{"compound": "ScSe", "space_group": "P6₃/mmc", "system": "neutral V_Sc defect, scandium-rich, 32 atoms/cell", "method": "r2SCAN meta-GGA", "remark": "doubtful", "E_form [eV]": 0.8}
{"compound": "Mg₃Y₃PdAuCu", "space_group": "P3", "system": "neutral V_Y defect, 27-atom cell, chemical potentials of the pure elements", "method": "r2SCAN meta-GGA", "E_form [eV]": 2.7}
{"compound": "Ca3Mg4", "space_group": "P63/m", "system": "neutral Ca vacancy, 28-atom cell, Mg-rich", "method": "r2SCAN+D3(BJ)-ATM", "E_form [eV]": 0.9}
{"compound": "Ti₂AlN", "space_group": "R3m", "system": "neutral Alᵢ defect, 28-atom cell, chemical potentials of the pure elements", "method": "HSE06 hybrid DFT", "remark": "doubtful: it includes the strain energy of another functional's geometry", "E_form [eV]": 1.9}
{"compound": "Sr₂Au₄AgSn₃", "space_group": "P4̄m2", "system": "neutral V_Sr defect, 30-atom cell, chemical potentials of the pure elements", "method": "SevenNet-0 (machine-learned potential)", "E_form [eV]": 2.5}
{"compound": "TaNbN", "space_group": "P-3m1", "system": "neutral N vacancy (next to 6 Ta), 24-atom cell, from the pure elements", "method": "r2SCAN+D3(BJ)", "E_form [eV]": 2.9}
{"compound": "Hf3NbAl8", "space_group": "R3m", "system": "neutral Nb-on-Al antisite (site 2 of 4), 48-atom cell, from the pure elements", "method": "r2SCAN meta-GGA", "E_form [eV]": 0.6}
{"compound": "V₂Al", "space_group": "I4/mmm", "system": "neutral v_V defect, aluminum-rich, 27 atoms/cell", "method": "PET-OMat-S (machine-learned potential)", "E_form [eV]": 1.9}
{"compound": "NbGe₂", "space_group": "P6₄22", "system": "neutral Ge_Nb defect, germanium-rich, 27 atoms/cell", "method": "AM05", "remark": "doubtful: it includes the strain energy of another functional's geometry", "E_form [eV]": 2.2}
{"compound": "Ga₅AlN₆", "space_group": "Pmm2", "system": "neutral V_Al defect, 48-atom cell, chemical potentials of the pure elements", "method": "DFT (PBEsol)", "E_form [eV]": 9.3}
{"compound": "W₃Ge", "space_group": "Pm3̄n", "system": "neutral Hᵢ defect, tungsten-rich, 32 atoms/cell", "method": "DFT (PBEsol)", "E_form [eV]": 1.1}
{"compound": "CsAg₃Br₆", "space_group": "P1", "system": "neutral Agᵢ defect, 30-atom cell, chemical potentials of the pure elements", "method": "HSE06 hybrid DFT", "remark": "doubtful: it includes the strain energy of another functional's geometry", "E_form [eV]": -0.9}
{"compound": "Co₂PdNi", "space_group": "I4̄m2", "system": "neutral V_Pd defect, 32-atom cell, chemical potentials of the pure elements", "method": "MACE-MPA-0 (machine-learned potential)", "E_form [eV]": 1.7}
{"compound": "Al₂SSe₂", "space_group": "I4₁md", "system": "neutral V_Al defect, 30-atom cell, chemical potentials of the pure elements", "method": "r2SCAN meta-GGA", "E_form [eV]": 4.0}
{"compound": "SbSBr", "space_group": "C2/m", "system": "neutral Br vacancy, 36-atom cell, from the pure elements", "method": "SG4", "remark": "doubtful: it includes the strain energy of another functional's geometry", "E_form [eV]": 2.1}
{"compound": "ScIn₂S₄", "space_group": "Imma", "system": "neutral Sc_In defect (4-fold site), 28-atom cell, chemical potentials of the pure elements", "method": "DFT (PBEsol)", "E_form [eV]": -2.6}